When trigonal SnZrHfSe6 [P312] (-0.5% equibiaxial strain in (0001)) is calculated with r2SCAN+D3(BJ), the lowest zone-centre optic mode frequency (negative when imaginary) is 43.30 1/cm.
We ran HSE06+D3 on monoclinic SeOF2 [P2_1/m] (at a pressure of 1 GPa) and found that its lowest zone-centre optic mode frequency (negative when imaginary) is 58.30 1/cm.
When laitakarite (Bi4Se2S) is calculated with r2SCAN+D3(BJ), the lowest zone-centre optic mode frequency (negative when imaginary) is 22.06 1/cm.
We ran PET-MAD-S 1.6 (machine-learned potential) on orthorhombic In2NaBr3 [Immm] and found that its lowest zone-centre optic mode frequency (negative when imaginary) is -32.02 1/cm.
We ran DFT-r2SCAN on orthorhombic Cu5Rh [Cmmm] ([100], [001] shear strain component = +1.8%) and found that its lowest zone-centre optic mode frequency (negative when imaginary) is 143.8 1/cm.
We ran DFT-r2SCAN on trigonal Mg2Cd2STe3 [P3m1] and found that its lowest zone-centre optic mode frequency (negative when imaginary) is 24.64 1/cm.
We ran rVV10 on HgCN2 [P21/c] (+3% biaxial strain in the (010) plane) and found that its lowest zone-centre optic mode frequency (negative when imaginary) is 29.70 1/cm.
When KLa2FeO6 [R-3] is calculated with DFT-HSE06, the lowest zone-centre optic mode frequency (negative when imaginary) is 128.3 1/cm.
We ran N12-SX on cubic AuCaSrSb [F-43m] and found that its lowest zone-centre optic mode frequency (negative when imaginary) is 50.04 1/cm.
When tetragonal Au4Sc [I4/m] ([110] axis strained uniaxially by +0.8%) is calculated with DFT-HSE06, the lowest zone-centre optic mode frequency (negative when imaginary) is 74.14 1/cm.
We ran DFT-PBEsol on MgHg3SeTe3 [R3m] and found that its lowest zone-centre optic mode frequency (negative when imaginary) is 17.89 1/cm.
We ran PET-OMAD-S (machine-learned potential) on tetragonal InAu2Pd [P4/mmm] and found that its lowest zone-centre optic mode frequency (negative when imaginary) is 73.65 1/cm.
When orthorhombic AlIn3P2As2 [Amm2] (ε = +1.5% along [001], all other strain components zero) is calculated with DFT-PBEsol, the lowest zone-centre optic mode frequency (negative when imaginary) is 44.28 1/cm.
When rhombohedral Au2NiSr [R3m] is calculated with DFT (LDA), the lowest zone-centre optic mode frequency (negative when imaginary) is 67.90 1/cm.
We ran DFT-PBEsol on rhombohedral Ni3C (+1.2% equibiaxial strain in (0001)) and found that its lowest zone-centre optic mode frequency (negative when imaginary) is 133.4 1/cm.
When monoclinic In5P2As3 [Cm] (at a pressure of 1.5 GPa) is calculated with PET-OMAD-S (machine-learned potential), the lowest zone-centre optic mode frequency (negative when imaginary) is 46.67 1/cm.